r2SCAN+rVV10 predicts that monoclinic NaInS2 [No. 3] has a first-step mass loss due to S release of 19.1 %.